DFT results

orthorhombic ordered Ta0.75Nb0.25C (Pmmm, no. 47) | revTPSS | density of states within about 0.2 eV of the Fermi energy 0.313 states/eV per atom